Simulation summary

crystal	symmetry	system	functional	remark	calculated band gap [eV]	observed
CaAlSiN3 (calcium aluminum silicon nitride)	P21, monoclinic	-	GW (G0W0@HSE06)	-	5.7	CaAlSiN3 (orthorhombic, Cmc21): band gap 4.91 eV
ZrMoSe3Te	P3m1, trigonal	+0.5% isotropic strain within the (0001) plane	HSE03	-	0.0	-
RuAl7	Cmmm	-	SG4	-	0.0	-
Zr2Cu2GeSiSb2	P-4m2	on the lattice of Zr2Cu2GeSiAs2	DFT-LDA	-	0.0	-
Sc2TiGaC	P4/mmm, tetragonal	-	HSE06 hybrid DFT	-	0.0	-
Re2FeAl	Pmmm, orthorhombic	-	r2SCAN meta-GGA	-	0.0	-
BaAu5	P6/mmm, hexagonal	-	GGA-PBEsol	-	0.0	band gap 0 eV (a metal, no gap)
SrCaRh2Sn2	Imma, orthorhombic	-	HSE06 hybrid DFT	-	0.0	-
Ca2NbO3	C2/m, monoclinic	-	HSE06 hybrid DFT	doubtful: a missing or small moment may come from starting with too little spin, or none	0.0	-
GeSe (germanium(II) selenide)	P21/m, monoclinic	lattice fixed to that of SnSe	CAM-B3LYP	-	3.6	unstrained GeSe (orthorhombic, Pnma): band gap 1.16 eV
rhombohedral barium metatitanate	R3m, rhombohedral	-	GW (G0W0@HSE06)	-	4.3	BaTiO3 (perovskite, P4mm): band gap 3.3 eV (approximate)
MgZrO3 (magnesium zirconium trioxide)	R32, rhombohedral	-	DSH	-	6.4	-
CaLa2InS	P4/mmm	-	HISS	-	0.0	-
MnPt2Ni2	C2/m	-	HISS	-	0.0	-
Hf3SnSe5Te3	P3m1, trigonal	-	HSE06 hybrid DFT	-	0.0	-
CrC (chromium monocarbide)	Cmcm, orthorhombic	lattice fixed to that of CrB	HSE06 hybrid DFT	-	0.0	-